Computed values

SiH₃CH₃* → CH₃* + SiH₃* over CoSi(100) terminated by Co and Si, acac precoverage 2.6 nm⁻², 1.56 nm² cell, acac: acetylacetonate
functional: rev-vdW-DF2
remark: not checked against measurements
ΔE_r (each adsorbed species calculated separately): 0.62 eV

the reaction AlCl2* → AlCl* + Cl* on Al/Ru-terminated RuAl(110)
functional: optB88-vdW//rev-vdW-DF2
remark: this method puts whole depositions too far uphill
ΔE_r (each adsorbed species calculated separately): -0.12 eV

a-Si:H supercell of composition H₁₂Si₁₀₈ (hydrogen atomic fraction 10%), reaction Si-H + H2S → Si-SH + H2 of one molecule with one Si-H bond, representative 1.5 Å Si–H bond, attacked Si with 1 H + 3 Si neighbours, leaving H with 1 Si
functional: r2SCAN+rVV10
remark: this method missed its lab check on reaction energies; a learned potential made the glass; some cells of the glass have a lower form
E(reacted glass) + E(gas-phase by-product) − E(pristine glass) − E(gas-phase reactant): -0.17 eV

elementary step C₂H₅* → CH₃* + CH₂* on the Al-terminated D0₂₃-ZrAl₃(110) slab
functional: rev-vdW-DF2
remark: not checked against measurements
ΔE_r (each adsorbed species calculated separately): -0.31 eV

bare Al(111), reaction C5H5* + H* → CpH (ligand's removal by adsorbed hydrogen; following CpH → C5H5* + H*), 1.10 nm² cell
functional: rev-vdW-DF2//r2SCAN+rVV10
remark: not checked against measurements
reaction energy including product desorption: 0.45 eV
reaction energy ΔE before by-product desorption, products adsorbed: -0.31 eV
desorption energy of the gas-phase product: 0.76 eV

HCOOH(ads) → COOH(ads) + H(ads) on Mo(321) at a PhEt precoverage of 1.2 nm⁻², 1.67 nm² cell, PhEt: ethylbenzene
functional: optB88-vdW//rev-vdW-DF2
remark: not checked against measurements
ΔE_r (each adsorbed species calculated separately): -0.60 eV

splitting of Hf(NH)F4* into HfF4* + NH* on the mixed hafnium/nitrogen-terminated HfN(100) surface
functional: rev-vdW-DF2
remark: this method puts whole depositions too far uphill
ΔE_r (each adsorbed species calculated separately): 2.00 eV

the reaction SiH2Cl2* → SiHCl2* + H* on Si-terminated NbSi2(10-12) precovered with 7.8 CH3O per nm², 1.53 nm² cell
functional: optB88-vdW//rev-vdW-DF2
remark: not checked against measurements; the surface itself rearranges; an adsorbed state may be short-lived; it may split as it lands
ΔE_r (each adsorbed species calculated separately): 0.79 eV

F-terminated m-ZrO₂(1̄11) (18.0 F nm⁻²), ligand transfer F* + SiBr4 → Br* + SiFBr3, which hands Br to a top Zr atom (originally bonded to 5 F and 3 O), 1.33 nm² surface cell
functional: ωB97M-V//r2SCAN+rVV10
remark: not checked against measurements; the product has a lower form; the starting site has a lower form; the surface is metastable, as it has a lower form
reaction energy from the separated reactants to the separated products: 0.63 eV
desorption energy of the volatile product: 0.90 eV

the reaction SiCH3* → CH3* + Si* on Si-terminated TaSi2(10-12) precovered with 11.8 Si per nm², 1.53 nm² cell
functional: rev-vdW-DF2
remark: not checked against measurements; the surface itself rearranges
ΔE_r (each adsorbed species calculated separately): -0.40 eV

the reaction Al(CH3CH(CH2)CH3)* → Al* + CH3CH(CH2)CH3* on Al-terminated Ni2Al3(10-11)
functional: r2SCAN+rVV10//rev-vdW-DF2
remark: this method puts whole depositions too far uphill
ΔE_r (each adsorbed species calculated separately): -0.20 eV

SiH₄(ads) → SiH₃(ads) + H(ads) on Si-terminated Mo₃Si(110), PF₃-precovered at 3.7 nm⁻², surface cell area 1.35 nm²
functional: r2SCAN+rVV10//rev-vdW-DF2
remark: not checked against measurements; the layer rearranges into a higher form than its reference, and a lower one may exist
ΔE_r (each adsorbed species calculated separately): 0.22 eV

non-crystalline GeSe₂, reaction Ge-Se + H2O → Ge-OH + H-Se of one molecule with one Ge-Se bond, for one 2.34 Å Ge–Se bond chosen for its low-energy transition state, attacked Ge coordinated by 4 Se, leaving Se by 2 Ge, Ge–Se–Ge angle 103°
functional: PBE0-D3(BJ) on r2SCAN+rVV10 geometries
remark: the same calculation in r2SCAN+rVV10 missed its lab check on reaction energies; a learned potential made the glass
energy of reaction from the separated gas molecule and glass, negative when energetically favored: 0.26 eV

non-crystalline La₂Si₂O₇, reaction La-O + H2S → La-SH + H-O of one molecule with one La-O bond, on average for 2 bonds taken as representative
functional: PBE0-D3(BJ) on r2SCAN+rVV10 geometries
remark: the same calculation in r2SCAN+rVV10 missed its lab check on reaction energies; a learned potential made the glass; the search is unsure in glasses with a metal; at some sites the attacked bond doesn't fully break
energy of reaction from the separated gas molecule and glass, negative when energetically favored: 0.88 eV

bare ZrN(100), etch step *NH2 + *NH → *N + NH3(g) (NH3 forming from NH2 and a neighbouring NH; once the site has reacted with 3 HCl), 1.36 nm² cell
functional: r2SCAN+rVV10
remark: not checked against measurements; its electronic state is in doubt; the initial surface may have a lower form
ΔE to the separated products: 0.69 eV
E_rxn to the adsorbed product state: -0.69 eV

bare Ge(111), with adatoms and rest atoms (2×2), etch step F2(g) → 2 F (each on 1 Ge) (F2 breaking its F-F bond), 1.66 nm² surface cell
functional: rev-vdW-DF2//r2SCAN+rVV10
remark: not checked against measurements
energy change on forming the product from the separated reactants: -6.71 eV

reaction AlH2(N(CH3)2)* → AlH(N(CH3)2)* + H* on Al/Cu-terminated θ-CuAl2(101)
functional: RPBE//rev-vdW-DF2
remark: this method puts whole depositions too far uphill
ΔE_r (each adsorbed species calculated separately): -0.06 eV

Ta(CH₃)₂(NH₂)Cl₂(ads) → Ta(CH₃)₂Cl₂(ads) + NH₂(ads) on ε-TaN(101̄1) (N termination)
functional: rev-vdW-DF2
remark: this method puts whole depositions too far uphill; a bond is so stretched that an adsorbate may be little more than its pieces
ΔE_r (each adsorbed species calculated separately): -0.69 eV

CHCHCHCCHCH + O → CHCHCCHCHC + OH reaction with all species adsorbed on Rh(100)
functional: r2SCAN+rVV10//rev-vdW-DF2
remark: not checked against measurements
ΔE_r (each adsorbed species calculated separately): -0.18 eV

reaction CH3C(CH2)CH2* → tmm* + H* on Al/Cu-terminated η2-CuAl(001) (axes b < c < a), tmm: trimethylenemethane
functional: r2SCAN+rVV10//rev-vdW-DF2
remark: not checked against measurements
ΔE_r (each adsorbed species calculated separately): -0.19 eV

the reaction SiI3CH3* → SiI2CH3* + I* on Si-terminated Mo5Si3(110)
functional: rev-vdW-DF2
remark: not checked against measurements
ΔE_r (each adsorbed species calculated separately): -1.75 eV

reaction Ni(tmeda)Cl* → Ni(tmeda)* + Cl* on Al-terminated NiAl(100), tmeda: tetramethylethylenediamine
functional: RPBE//rev-vdW-DF2
remark: this method puts whole depositions too far uphill
ΔE_r (each adsorbed species calculated separately): -0.14 eV

CH₃NCH + O → CH₃NC + OH reaction with all species adsorbed on Ni(111)
functional: rev-vdW-DF2
remark: not checked against measurements
ΔE_r (each adsorbed species calculated separately): 0.02 eV

the reaction cyclo[CCHCHCHCH]* → CHCHCHCHC* on Si-terminated hexagonal MoSi2(10-11)
functional: optB88-vdW//rev-vdW-DF2
remark: not checked against measurements
ΔE_r (each adsorbed species calculated separately): -0.26 eV